Simulation summary

* non-crystalline In–Ga–Zn oxide with [In]:[Ga]:[Zn] = 3:1:1, O atom (bonded to 3 In and 1 Zn; 2.87 Å from the defect) at an O vacancy (charge +2; the missing O was bonded to 3 In and 1 Zn; nearest metals In at 2.5 Å, In at 2.6 Å, Zn at 2.7 Å, In at 2.9 Å and In at 3.4 Å): r2SCAN meta-GGA (remark: not checked against measurements; a learned potential made the glass; without the cell's charged background, about 0.2 eV higher per unit of positive charge; with the core hole its sign may differ) initial-state O 1s binding-energy shift (relative to its element's mean in the defect-free film) 0.47 eV, initial-state O 1s binding-energy shift (relative to the same atom without the defect) 0.51 eV
* non-crystalline In–Ga–Zn oxide with [In]:[Ga]:[Zn] = 1:4:1, O atom (neighbours Ga at 1.85 Å (which has 4 O), Zn at 1.98 Å (4 O), In at 2.11 Å (6 O); 2.54 Å from the defect) at an O vacancy holding one H (charge +1; as H on metal; the missing O was bonded to 2 Ga and 1 Zn; nearest metals Ga at 1.9 Å, Ga at 1.9 Å, Zn at 2.3 Å, Zn at 3.6 Å and Zn at 3.7 Å): r2SCAN meta-GGA (remark: not checked against measurements; a learned potential made the glass; without the cell's charged background, about 0.2 eV higher per unit of positive charge; with the core hole its sign may differ) initial-state O 1s binding-energy shift (relative to its element's mean in the defect-free film) -0.15 eV, initial-state O 1s binding-energy shift (relative to the same atom without the defect) 0.61 eV
* amorphous Ga-Zn oxide (Ga:Zn = 1:2), O atom (bonded to 4 Zn; 3.59 Å from the defect) at interstitial H (charge +1; as a hydroxyl; nearest metals Zn at 2.5 Å, Ga at 2.5 Å, Zn at 2.6 Å, Zn at 2.9 Å and Zn at 3.1 Å): r2SCAN meta-GGA (remark: not checked against measurements; a learned potential made the glass; without the cell's charged background, about 0.2 eV higher per unit of positive charge; with the core hole its sign may differ) initial-state O 1s binding-energy shift (relative to its element's mean in the defect-free film) -0.39 eV, initial-state O 1s binding-energy shift (relative to the same atom without the defect) 0.20 eV
* amorphous Ga-Zn oxide (Ga:Zn = 2:1), O atom (bonded to 2 Ga and 1 Zn; 2.98 Å from the defect) at an O vacancy holding one H (charge +1; as H on metal; the missing O was bonded to 2 Ga and 1 Zn; nearest metals Ga at 1.6 Å, Zn at 2.4 Å, Ga at 2.4 Å, Ga at 3.1 Å and Ga at 3.1 Å): r2SCAN meta-GGA (remark: not checked against measurements; a learned potential made the glass; without the cell's charged background, about 0.2 eV higher per unit of positive charge; with the core hole its sign may differ) initial-state O 1s binding-energy shift (relative to its element's mean in the defect-free film) -0.49 eV, initial-state O 1s binding-energy shift (relative to the same atom without the defect) 0.04 eV
* non-crystalline In–Ga–Zn oxide with [In]:[Ga]:[Zn] = 1:2:1, O atom (bonded to 2 Ga and 1 Zn; 3.60 Å from the defect) at an O vacancy holding one H (charge -1; as H on metal; the missing O was bonded to 1 In, 1 Ga and 1 Zn; nearest metals Ga at 1.8 Å, Zn at 2.1 Å, In at 2.6 Å, Zn at 3.0 Å and Ga at 3.2 Å): r2SCAN meta-GGA (remark: not checked against measurements; a learned potential made the glass; it may ionize in a larger cell; metals trap two of the electrons, and in HSE06 such forms are almost never as stable as charge +1; without the cell's charged background, about 0.2 eV higher per unit of positive charge; with the core hole its sign may differ) initial-state O 1s binding-energy shift (relative to its element's mean in the defect-free film) 0.16 eV, initial-state O 1s binding-energy shift (relative to the same atom without the defect) 0.01 eV
* non-crystalline In–Ga–Zn oxide with [In]:[Ga]:[Zn] = 1:3:6, O atom (bonded to 2 Ga and 1 Zn; 3.78 Å from the defect) at an O vacancy holding one H (charge +1; as H on metal; the missing O was bonded to 1 In, 1 Ga and 2 Zn; nearest metals Zn at 1.9 Å, Zn at 2.0 Å, Ga at 2.4 Å, In at 2.4 Å and Zn at 2.9 Å): r2SCAN meta-GGA (remark: not checked against measurements; a learned potential made the glass; without the cell's charged background, about 0.2 eV higher per unit of positive charge; with the core hole its sign may differ) initial-state O 1s binding-energy shift (relative to its element's mean in the defect-free film) 0.17 eV, initial-state O 1s binding-energy shift (relative to the same atom without the defect) -0.01 eV
* amorphous oxide of In and Zn in the atomic ratio 1:2, O atom (bonded to 4 In; 2.73 Å from the defect) at interstitial H (charge -1; as a hydroxyl; nearest metals Zn at 2.4 Å, Zn at 2.4 Å, In at 2.6 Å, In at 2.7 Å and Zn at 2.7 Å): r2SCAN meta-GGA (remark: not checked against measurements; a learned potential made the glass; it may ionize in a larger cell; metals trap two of the electrons, and in HSE06 such forms are almost never as stable as charge +1; includes a lasting rearrangement of the glass; without the cell's charged background, about 0.2 eV higher per unit of positive charge; with the core hole its sign may differ) initial-state O 1s binding-energy shift (relative to its element's mean in the defect-free film) 0.04 eV, initial-state O 1s binding-energy shift (relative to the same atom without the defect) -0.18 eV
* amorphous In-Ga oxide (In:Ga = 3:1), O atom (bonded to 3 In and 1 Ga; 2.39 Å from the defect) at an O vacancy (charge +2; the missing O was bonded to 2 In and 2 Ga; nearest metals Ga at 2.2 Å, Ga at 2.3 Å, In at 2.3 Å, In at 2.4 Å and Ga at 3.6 Å): r2SCAN meta-GGA (remark: not checked against measurements; a learned potential made the glass; without the cell's charged background, about 0.2 eV higher per unit of positive charge; with the core hole its sign may differ) initial-state O 1s binding-energy shift (relative to its element's mean in the defect-free film) 0.41 eV, initial-state O 1s binding-energy shift (relative to the same atom without the defect) 0.62 eV
* amorphous Ga2O3, O atom (bonded to 3 Ga; 2.38 Å from the defect) at interstitial H (charge -1; as H on metal; nearest metals Ga at 1.5 Å, Ga at 2.2 Å, Ga at 2.7 Å, Ga at 2.8 Å and Ga at 2.9 Å): r2SCAN meta-GGA (remark: not checked against measurements; a learned potential made the glass; usually not the lowest form at this charge; without the cell's charged background, about 0.2 eV higher per unit of positive charge; with the core hole its sign may differ) initial-state O 1s binding-energy shift (relative to its element's mean in the defect-free film) 0.04 eV, initial-state O 1s binding-energy shift (relative to the same atom without the defect) -0.11 eV
* low-density non-crystalline InGaZnO4 (mass density 4.75 g/cm³), O atom (bonded to 3 In; 3.02 Å from the defect) at an O vacancy holding two H (charge 0; as two H on metals; the missing O was bonded to 2 In, 1 Ga and 1 Zn; nearest metals In at 2.0 Å, Ga at 2.3 Å, Zn at 2.6 Å, In at 2.6 Å and Zn at 3.5 Å): r2SCAN meta-GGA (remark: not checked against measurements; a learned potential made the glass; includes a lasting rearrangement of the glass; with the core hole its sign may differ) initial-state O 1s binding-energy shift (relative to its element's mean in the defect-free film) -0.30 eV, initial-state O 1s binding-energy shift (relative to the same atom without the defect) 0.27 eV
* non-crystalline In–Ga–Zn oxide with [In]:[Ga]:[Zn] = 2:3:1, O atom (bonded to 2 In and 1 Zn; 2.43 Å from the defect) at an O vacancy holding two H (charge +2; as one H on metal and a hydroxyl; the missing O was bonded to 2 In and 1 Ga; nearest metals Ga at 1.8 Å, In at 2.1 Å, In at 2.5 Å, Ga at 2.9 Å and Zn at 3.1 Å): r2SCAN meta-GGA (remark: not checked against measurements; a learned potential made the glass; without the cell's charged background, about 0.2 eV higher per unit of positive charge; with the core hole its sign may differ) initial-state O 1s binding-energy shift (relative to its element's mean in the defect-free film) 0.10 eV, initial-state O 1s binding-energy shift (relative to the same atom without the defect) 0.47 eV
* non-crystalline In–Ga–Zn oxide with [In]:[Ga]:[Zn] = 5:1:6, O atom (bonded to 2 In and 2 Zn; 3.08 Å from the defect) at two interstitial H from a split H2 (charge 0; as one H on metal and a hydroxyl; the metals nearest to either H are Zn at 1.7 Å, Zn at 1.8 Å, In at 2.7 Å, Zn at 2.7 Å and Zn at 2.7 Å): r2SCAN meta-GGA (remark: not checked against measurements; a learned potential made the glass; with the core hole its sign may differ) initial-state O 1s binding-energy shift (relative to its element's mean in the defect-free film) -0.09 eV, initial-state O 1s binding-energy shift (relative to the same atom without the defect) 0.06 eV
* amorphous oxide of In and Zn in the atomic ratio 5:1, O atom (bonded to 4 In; 3.17 Å from the defect) at an O vacancy with one H 2.3 Å away (charge -1; as H on metal; the missing O was bonded to 1 In and 2 Zn; the metals nearest to the vacant site are Zn at 1.5 Å, Zn at 1.6 Å, In at 1.8 Å, In at 3.0 Å and In at 3.7 Å): r2SCAN meta-GGA (remark: not checked against measurements; a learned potential made the glass; it may ionize in a larger cell; metals trap two of the electrons, and in HSE06 such forms are almost never as stable as charge +1; without the cell's charged background, about 0.2 eV higher per unit of positive charge; with the core hole its sign may differ) initial-state O 1s binding-energy shift (relative to its element's mean in the defect-free film) 0.06 eV, initial-state O 1s binding-energy shift (relative to the same atom without the defect) -0.23 eV
* non-crystalline In–Ga–Zn oxide with [In]:[Ga]:[Zn] = 3:2:1, O atom (bonded to 1 In and 2 Ga; 3.11 Å from the defect) at an O vacancy (charge 0; the missing O was bonded to 1 In and 2 Ga; nearest metals Ga at 1.5 Å, Ga at 1.7 Å, In at 2.7 Å, Ga at 3.3 Å and Zn at 3.6 Å): r2SCAN meta-GGA (remark: not checked against measurements; a learned potential made the glass; with the core hole its sign may differ) initial-state O 1s binding-energy shift (relative to its element's mean in the defect-free film) -0.23 eV, initial-state O 1s binding-energy shift (relative to the same atom without the defect) -0.10 eV
* non-crystalline In–Ga–Zn oxide with [In]:[Ga]:[Zn] = 4:1:1, O atom (bonded to 2 In and 1 Ga; 2.55 Å from the defect) at interstitial H (charge -1; as H on metal; nearest metals Ga at 1.6 Å, In at 2.0 Å, In at 3.1 Å, In at 3.3 Å and In at 3.4 Å): r2SCAN meta-GGA (remark: not checked against measurements; a learned potential made the glass; usually not the lowest form at this charge; includes a lasting rearrangement of the glass; without the cell's charged background, about 0.2 eV higher per unit of positive charge; with the core hole its sign may differ) initial-state O 1s binding-energy shift (relative to its element's mean in the defect-free film) -0.27 eV, initial-state O 1s binding-energy shift (relative to the same atom without the defect) 0.03 eV
* non-crystalline In–Ga–Zn oxide with [In]:[Ga]:[Zn] = 2:1:3, O atom (bonded to 3 In and 1 Zn; to 2 In and 2 Zn without the defect; 2.79 Å from the defect) at an O vacancy with one H 3.6 Å away (charge -1; as H on metal; the missing O was bonded to 1 In, 2 Ga and 1 Zn; the metals nearest to the vacant site are Ga at 1.3 Å, In at 1.7 Å, Zn at 2.7 Å, Ga at 3.1 Å and Zn at 3.3 Å): r2SCAN meta-GGA (remark: not checked against measurements; a learned potential made the glass; metals trap two of the electrons, and in HSE06 such forms are almost never as stable as charge +1; without the cell's charged background, about 0.2 eV higher per unit of positive charge; with the core hole its sign may differ) initial-state O 1s binding-energy shift (relative to its element's mean in the defect-free film) -0.25 eV, initial-state O 1s binding-energy shift (relative to the same atom without the defect) 0.11 eV
* amorphous In-Ga oxide (In:Ga = 1:2), O atom (bonded to 3 In and 1 Ga; 3.33 Å from the defect) at an O vacancy (charge 0; the missing O was bonded to 2 In and 2 Ga; nearest metals Ga at 1.5 Å, In at 1.8 Å, In at 2.2 Å, Ga at 2.5 Å and Ga at 3.7 Å): r2SCAN meta-GGA (remark: not checked against measurements; a learned potential made the glass; with the core hole its sign may differ) initial-state O 1s binding-energy shift (relative to its element's mean in the defect-free film) -0.06 eV, initial-state O 1s binding-energy shift (relative to the same atom without the defect) 0.13 eV
* amorphous oxide of In and Ga in the atomic ratio 1:5, O atom (bonded to 1 In and 2 Ga; 3.98 Å from the defect) at an O vacancy holding one H (charge -1; as H on metal; the missing O was bonded to 1 In and 2 Ga; nearest metals Ga at 1.3 Å, Ga at 2.0 Å, In at 2.2 Å, Ga at 3.5 Å and Ga at 3.6 Å): r2SCAN meta-GGA (remark: not checked against measurements; a learned potential made the glass; metals trap two of the electrons, and in HSE06 such forms are almost never as stable as charge +1; without the cell's charged background, about 0.2 eV higher per unit of positive charge; with the core hole its sign may differ) initial-state O 1s binding-energy shift (relative to its element's mean in the defect-free film) 0.22 eV, initial-state O 1s binding-energy shift (relative to the same atom without the defect) -0.07 eV
* non-crystalline In–Ga–Zn oxide with [In]:[Ga]:[Zn] = 10:1:1, O atom (bonded to 3 In; 3.01 Å from the defect) at interstitial H (charge -1; as a hydroxyl; nearest metals In at 2.7 Å, In at 2.8 Å, In at 2.8 Å, In at 3.0 Å and In at 3.0 Å): r2SCAN meta-GGA (remark: not checked against measurements; a learned potential made the glass; metals trap two of the electrons, and in HSE06 such forms are almost never as stable as charge +1; includes a lasting rearrangement of the glass; without the cell's charged background, about 0.2 eV higher per unit of positive charge; with the core hole its sign may differ) initial-state O 1s binding-energy shift (relative to its element's mean in the defect-free film) -0.49 eV, initial-state O 1s binding-energy shift (relative to the same atom without the defect) -0.20 eV
* amorphous oxide of In and Ga in the atomic ratio 2:1, O atom (bonded to 3 In and 1 Ga; 3.27 Å from the defect) at an O vacancy (charge 0; the missing O was bonded to 4 In; nearest metals In at 1.6 Å, In at 2.2 Å, In at 2.2 Å, In at 2.6 Å and In at 3.6 Å): r2SCAN meta-GGA (remark: not checked against measurements; a learned potential made the glass; with the core hole its sign may differ) initial-state O 1s binding-energy shift (relative to its element's mean in the defect-free film) -0.33 eV, initial-state O 1s binding-energy shift (relative to the same atom without the defect) -0.04 eV
* amorphous oxide of In and Zn in the atomic ratio 1:3, O atom (of a hydroxyl; neighbours Zn at 2.00 Å (which has 4 O), Zn at 2.01 Å (4 O), In at 2.24 Å (3 O); H at 1.006 Å; 1.01 Å from the defect) at interstitial H (charge -1; as a hydroxyl; nearest metals Zn at 2.3 Å, Zn at 2.4 Å, Zn at 2.4 Å, In at 2.7 Å and Zn at 2.8 Å): r2SCAN meta-GGA (remark: not checked against measurements; a learned potential made the glass; it may ionize in a larger cell; metals trap two of the electrons, and in HSE06 such forms are almost never as stable as charge +1; includes a lasting rearrangement of the glass; without the cell's charged background, about 0.2 eV higher per unit of positive charge; with the core hole its sign may differ) initial-state O 1s binding-energy shift (relative to its element's mean in the defect-free film) 0.60 eV, initial-state O 1s binding-energy shift (relative to the same atom without the defect) 0.75 eV
* non-crystalline In–Ga–Zn oxide with [In]:[Ga]:[Zn] = 1:3:2, O atom (bonded to 1 In and 2 Zn; to 1 In, 1 Ga and 1 Zn without the defect; 2.55 Å from the defect) at an O vacancy (charge +2; the missing O was bonded to 1 In, 1 Ga and 2 Zn; nearest metals Ga at 2.0 Å, Zn at 2.1 Å, Zn at 2.5 Å, In at 2.7 Å and Ga at 3.5 Å): r2SCAN meta-GGA (remark: not checked against measurements; a learned potential made the glass; includes a lasting rearrangement of the glass; without the cell's charged background, about 0.2 eV higher per unit of positive charge; with the core hole its sign may differ) initial-state O 1s binding-energy shift (relative to its element's mean in the defect-free film) -0.54 eV, initial-state O 1s binding-energy shift (relative to the same atom without the defect) 0.16 eV
* amorphous oxide of In and Zn in the atomic ratio 1:1, O atom (bonded to 2 In and 2 Zn; 3.00 Å from the defect) at an O vacancy with one H 2.3 Å away (charge -1; as H on metal; the missing O was bonded to 1 In and 3 Zn; the metals nearest to the vacant site are In at 1.9 Å, Zn at 2.0 Å, Zn at 2.2 Å, Zn at 2.2 Å and In at 3.0 Å): r2SCAN meta-GGA (remark: not checked against measurements; a learned potential made the glass; it may ionize in a larger cell; metals trap two of the electrons, and in HSE06 such forms are almost never as stable as charge +1; without the cell's charged background, about 0.2 eV higher per unit of positive charge; with the core hole its sign may differ) initial-state O 1s binding-energy shift (relative to its element's mean in the defect-free film) -0.24 eV, initial-state O 1s binding-energy shift (relative to the same atom without the defect) -0.03 eV
* amorphous Ga-Zn oxide (Ga:Zn = 1:1), O atom (bonded to 2 Ga and 2 Zn; to 2 Ga and 1 Zn without the defect; 3.75 Å from the defect) at interstitial H (charge -1; as H on metal; nearest metals Ga at 1.5 Å, Zn at 2.1 Å, Ga at 2.7 Å, Zn at 2.9 Å and Ga at 3.1 Å): r2SCAN meta-GGA (remark: not checked against measurements; a learned potential made the glass; usually not the lowest form at this charge; includes a lasting rearrangement of the glass; without the cell's charged background, about 0.2 eV higher per unit of positive charge; with the core hole its sign may differ) initial-state O 1s binding-energy shift (relative to its element's mean in the defect-free film) 0.58 eV, initial-state O 1s binding-energy shift (relative to the same atom without the defect) 0.48 eV
* amorphous In-Ga-Zn oxide (In:Ga:Zn = 5:1:3), O atom (bonded to 3 In; 2.66 Å from the defect) at an O vacancy with one H 3.0 Å away (charge -1; as H on metal; the missing O was bonded to 1 Ga and 2 Zn; the metals nearest to the vacant site are Ga at 1.6 Å, Zn at 1.7 Å, Zn at 2.0 Å, Zn at 3.0 Å and Zn at 3.2 Å): r2SCAN meta-GGA (remark: not checked against measurements; a learned potential made the glass; it may ionize in a larger cell; metals trap two of the electrons, and in HSE06 such forms are almost never as stable as charge +1; without the cell's charged background, about 0.2 eV higher per unit of positive charge; with the core hole its sign may differ) initial-state O 1s binding-energy shift (relative to its element's mean in the defect-free film) -0.52 eV, initial-state O 1s binding-energy shift (relative to the same atom without the defect) -0.26 eV
* amorphous Ga-Zn oxide (Ga:Zn = 5:1), O atom (neighbours Ga at 1.87 Å (which has 4 O), Ga at 1.87 Å (4 O), Zn at 1.97 Å (4 O); 2.53 Å from the defect) at an O vacancy (charge 0; the missing O was bonded to 2 Ga and 1 Zn; nearest metals Ga at 1.4 Å, Ga at 1.6 Å, Zn at 2.3 Å, Ga at 2.8 Å and Ga at 3.2 Å): r2SCAN meta-GGA (remark: not checked against measurements; a learned potential made the glass; with the core hole its sign may differ) initial-state O 1s binding-energy shift (relative to its element's mean in the defect-free film) 0.50 eV, initial-state O 1s binding-energy shift (relative to the same atom without the defect) 0.49 eV
* amorphous oxide of In and Zn in the atomic ratio 1:5, O atom (bonded to 2 In and 2 Zn; 3.12 Å from the defect) at an O vacancy (charge +2; the missing O was bonded to 2 In and 2 Zn; nearest metals In at 2.2 Å, Zn at 2.2 Å, In at 2.4 Å, Zn at 2.5 Å and Zn at 3.2 Å): r2SCAN meta-GGA (remark: not checked against measurements; a learned potential made the glass; the structure isn't a minimum in HSE06; without the cell's charged background, about 0.2 eV higher per unit of positive charge; with the core hole its sign may differ) initial-state O 1s binding-energy shift (relative to its element's mean in the defect-free film) 0.61 eV, initial-state O 1s binding-energy shift (relative to the same atom without the defect) 0.09 eV